monoclinic HfO2 (P21/c), In on Hf's site next to Sc on Hf's site, charge -1, spin 1/2, about C1 symmetry, nucleus: Hf with 7 O at 2.05 to 2.25 Å, 2.1 Å from the atom with the most spin
functional: HSE06 hybrid DFT
remark: a lower, rearranged state exists; the isotropic part lacks core polarization
principal ¹⁷⁷Hf hyperfine value (smallest in size): -17.4 MHz
principal ¹⁷⁷Hf hyperfine value (middle in size): -17.8 MHz
principal ¹⁷⁷Hf hyperfine value (largest in size): -19.8 MHz